Computed values

At the r²SCAN level, Ra₂BaIrO₆ (space group I4/m) shows a ρ_calc of 8.57 g/cm3, an energy above the convex hull of competing phases of -44 meV per atom and an E_coh per atom of 5.09 eV per atom.
At the r²SCAN level, TiMn₂ (space group Fd-3m) (no spin) shows an incompressibility of 236 GPa.
At the r2SCAN+rVV10 level, FeGa3O6 (space group P-6m2) shows a V/N of 10.2 Å³ per atom.
At the AFQMC on cohesion (with the RPA's size correction) level, B₅C₂ (space group P2₁/c) shows an E_coh (AFQMC) of 6.55 eV per atom and a proportion of the cohesion energy arising from correlation effects of 27 %.
According to r²SCAN, CaBi₂SiO₆ (space group P2₁/c) has an E_form of -2.28 eV per atom.
At the PBEsol level, a (312)-oriented Ta₄Ir₅As₅ surface (space group I-4) (remark: may be polar) shows a surface energy of 1.95 J/m².
According to r2SCAN+rVV10, SnAsTe (space group P-3m1) has a ρ_calc of 6.22 g/cm3, an energy above the convex hull of competing phases of 45 meV per atom, an E_coh per atom of 3.15 eV per atom and an electronic density of states at the Fermi level N(EF) of 0.05 per eV per atom.
At the r2SCAN+U level, CoRh₃O₆ (space group R3m) (remark: the magnetic order is undecided) shows a maximum local moment m_max of 2.48 μB, a μ_0M_s of 0.08 T, a modulus of the electron spin polarization P(EF) of 65 % and an energy change from FM to the most stable non-FM ordering of -4 meV per magnetic atom.